DFT results

| Formula | Symmetry | Method | Result |
|---|---|---|---|
| SrLaGa | Pnma | r2SCAN | Drude plasma energy ħΩ_p 0.48 eV; v_F,rms 2.20 ×10⁵ m/s; ρλ 533 ×10⁻¹⁶ Ω m²; ħω_p,min 0.35 eV; Drude plasma energy (maximum over directions) 0.63 eV; product of resistivity and electron mean free path along the most favourable axis 359 ×10⁻¹⁶ Ω m² |
| SrPdPtSi2 | I-4m2 | r2SCAN | Drude plasma energy ħΩ_p 5.33 eV; v_F,rms 6.35 ×10⁵ m/s; ρλ 11.5 ×10⁻¹⁶ Ω m²; ħω_p,min 5.23 eV; Drude plasma energy (maximum over directions) 5.38 eV; product of resistivity and electron mean free path along the most favourable axis 10.5 ×10⁻¹⁶ Ω m² |
| W3NiP4 | Pm | r2SCAN | Drude plasma energy ħΩ_p 2.50 eV; v_F,rms 2.35 ×10⁵ m/s; ρλ 20.2 ×10⁻¹⁶ Ω m²; ħω_p,min 2.07 eV; Drude plasma energy (maximum over directions) 2.95 eV; product of resistivity and electron mean free path along the most favourable axis 15.1 ×10⁻¹⁶ Ω m² |
| Y3Ni4Si4 | Immm | r2SCAN | Drude plasma energy ħΩ_p 2.72 eV; v_F,rms 2.93 ×10⁵ m/s; ρλ 21.2 ×10⁻¹⁶ Ω m²; ħω_p,min 2.34 eV; Drude plasma energy (maximum over directions) 3.20 eV; product of resistivity and electron mean free path along the most favourable axis 16.2 ×10⁻¹⁶ Ω m² |
| Sr2Ta2O5N | P4/mmm | r2SCAN | Drude plasma energy ħΩ_p 3.81 eV; v_F,rms 6.30 ×10⁵ m/s; ρλ 21.3 ×10⁻¹⁶ Ω m²; ħω_p,min 3.70 eV; Drude plasma energy (maximum over directions) 3.87 eV; product of resistivity and electron mean free path along the most favourable axis 21.1 ×10⁻¹⁶ Ω m² |
| NiAuGa | C2/m | r2SCAN | Drude plasma energy ħΩ_p 4.60 eV; v_F,rms 5.88 ×10⁵ m/s; ρλ 15.2 ×10⁻¹⁶ Ω m²; ħω_p,min 4.33 eV; Drude plasma energy (maximum over directions) 4.75 eV; product of resistivity and electron mean free path along the most favourable axis 13.3 ×10⁻¹⁶ Ω m² |
| La2NiPdZn4 | Amm2 | r2SCAN | Drude plasma energy ħΩ_p 3.98 eV; v_F,rms 5.15 ×10⁵ m/s; ρλ 16.6 ×10⁻¹⁶ Ω m²; ħω_p,min 3.09 eV; Drude plasma energy (maximum over directions) 4.85 eV; product of resistivity and electron mean free path along the most favourable axis 11.7 ×10⁻¹⁶ Ω m² |
| Y2Rh6BC | Fm-3m | r2SCAN | Drude plasma energy ħΩ_p 2.92 eV; v_F,rms 2.64 ×10⁵ m/s; ρλ 17.1 ×10⁻¹⁶ Ω m² |
| Ca7In3N2 | Cmmm | r2SCAN | Drude plasma energy ħΩ_p 3.18 eV; v_F,rms 4.56 ×10⁵ m/s; ρλ 23.3 ×10⁻¹⁶ Ω m²; ħω_p,min 2.31 eV; Drude plasma energy (maximum over directions) 4.00 eV; product of resistivity and electron mean free path along the most favourable axis 15.3 ×10⁻¹⁶ Ω m² |
| Cu5Ge2 | R-3m | r2SCAN | Drude plasma energy ħΩ_p 7.51 eV; v_F,rms 9.77 ×10⁵ m/s; ρλ 8.66 ×10⁻¹⁶ Ω m²; ħω_p,min 7.07 eV; Drude plasma energy (maximum over directions) 7.73 eV; product of resistivity and electron mean free path along the most favourable axis 8.23 ×10⁻¹⁶ Ω m² |
| Ag2RuF8 | C2/m | r2SCAN | Drude plasma energy ħΩ_p 1.64 eV; v_F,rms 4.02 ×10⁵ m/s; ρλ 72.7 ×10⁻¹⁶ Ω m²; ħω_p,min 0.01 eV; Drude plasma energy (maximum over directions) 2.84 eV; product of resistivity and electron mean free path along the most favourable axis 24.4 ×10⁻¹⁶ Ω m² |
| Zr6FeAg2 | P-62m | r2SCAN | Drude plasma energy ħΩ_p 2.30 eV; v_F,rms 2.14 ×10⁵ m/s; ρλ 22.4 ×10⁻¹⁶ Ω m²; ħω_p,min 1.76 eV; Drude plasma energy (maximum over directions) 3.11 eV; product of resistivity and electron mean free path along the most favourable axis 13.2 ×10⁻¹⁶ Ω m² |